crystal	space group	theory	volume [A^3/atom]
Ba2SrCaTe4	P2/m	TM	38.4
Mn4NiPd5Cu2	I4/mmm	r2SCAN meta-GGA	14.0
Pb7Ga2	P-31m	LAK	32.4
Pd8InSn2	Immm	r2SCAN meta-GGA	16.8
Zr5MoRh4	P4/mmm	r2SCAN+SOC	17.8
W2Mo2Co	Cm	EAM (force field)	15.3
Hf5Ti3Mo6	Pm	DFT (PBEsol)	17.2
Pt2S3Se	C2/m	rev-vdW-DF2	20.7